Computed values

With r²SCAN+rVV10, we obtain for tetragonal LaBiO2I2 [P4mm, No. 99] a m_e* of 0.25 m_0.

With vdW-DF-C09, we obtain for monoclinic Cd6Se3TeS2 [Cm, No. 8] a m_e* of 0.07 m_0.

Calculations on orthorhombic Cu2WS2Se2 [Fmm2, No. 42] with DFT (PBE) (remark: doubtful) yield a m_e* of 1.12 m_0.

Calculations on a nanosheet of alpha-MgCl2 [R-3m, No. 166] (1 layer thick) with PBE+D3(BJ) yield a m_e* of 0.41 m_0.

With DFT (PBEsol), we obtain for trigonal AgCuCl2 [P3m1, No. 156] (remark: doubtful: the gap is so narrow that the bands may be inverted) a m_e* of 0.16 m_0.

Calculations on a nanosheet of monoclinic As2Se3 [C2/m, No. 12] (1 layer thick) with DFT (LDA) yield a m_e* of 0.12 m_0.

Calculations on trigonal ordered HfSe0.25S1.75 [P3m1, No. 156] with PBE+D3(BJ) yield a m_e* of 0.51 m_0.

Calculations on a sheet of MgCd2Cl6 [P-31m] (2 layers) with WC+SOC yield a m_e* of 0.42 m_0.

Calculations on tetragonal GeS2 [P42/nmc, No. 137] with PBE+D3(BJ) yield a m_e* of 0.22 m_0.

Calculations on monoclinic HfGeSiN4 [P21/m, No. 11] with GLLB-SC yield a m_e* of 0.43 m_0.

Calculations on a sheet of ZrSSe [P3m1] (1 layer) with DFT (r2SCAN) yield a m_e* of 0.47 m_0.

Calculations on Cs2PbCl6 [I4/mmm] with PBE+D3 yield a m_e* of 0.48 m_0.

Calculations on monoclinic Zr3Si3N8 [Pm, No. 6] with PW91 (remark: doubtful) yield a m_e* of 0.93 m_0.

With DFT (PBE), we obtain for Ge2NI [Pmn21] a m_e* of 0.34 m_0.

Calculations on tetragonal CdAlGaTe4 [I-4, No. 82] with DFT (LDA) yield a m_e* of 0.47 m_0.

With DFT (PBEsol), we obtain for triclinic Y2TaNbO8 [P1, No. 1] a m_e* of 1.44 m_0.

Calculations on rhombohedral PbSnSTe [R3m, No. 160] with PW91 (remark: doubtful: the gap is so narrow that the bands may be inverted) yield a m_e* of 0.12 m_0.

With DFT (LDA), we obtain for rhombohedral Ta2MoWO11 [R3m, No. 160] a m_e* of 0.68 m_0.

With PBEsol+D3(BJ), we obtain for In2GaAl2PAs4 [Cm] a m_e* of 0.04 m_0.

With DFT (PBE), we obtain for rhombohedral In2AlGaS6 [R3, No. 146] a m_e* of 0.09 m_0.

Calculations on monoclinic Al3InGaAs5 [Pm, No. 6] with DFT (PBEsol) yield a m_e* of 0.07 m_0.

Calculations on orthorhombic ordered Cd0.8Hg0.2Te [Imm2, No. 44] with DFT (PBE) yield a m_e* of 0.04 m_0.

With RPBE, we obtain for rhombohedral CsLaNF [R3m, No. 160] a m_e* of 0.68 m_0.

With DFT (r2SCAN), we obtain for orthorhombic Cd2Ag2AsPO8 [Amm2, No. 38] a m_e* of 0.32 m_0.

Calculations on monoclinic ordered PbS0.4Se0.6 [C2/m, No. 12] with DFT (PBE) (remark: doubtful) yield a m_e* of 0.14 m_0.

With r²SCAN+rVV10, we obtain for a sheet of PbBi2Se4 [R-3m] (2 layers) a m_e* of 0.12 m_0.

Calculations on Al5PAs3Sb [Cm] with DFT (r2SCAN) (remark: doubtful) yield a m_e* of 0.33 m_0.

Calculations on monoclinic Ge2SnN4 [Cc, No. 9] with DFT (LDA) yield a m_e* of 0.13 m_0.

With vdW-DF-cx, we obtain for rhombohedral ordered In1.5Al0.5O3 [R3, No. 146] a m_e* of 0.20 m_0.

With vdW-DF-cx, we obtain for monoclinic Hf2Sn2Se3S5 [Cm, No. 8] (remark: doubtful) a m_e* of 0.50 m_0.

With DFT (PBEsol), we obtain for orthorhombic Rb2Pb2Cl3IBr2 [Pmm2, No. 25] a m_e* of 0.23 m_0.

With DFT (r2SCAN), we obtain for monoclinic InAlGaSbAs2 [C2, No. 5] a m_e* of 0.05 m_0.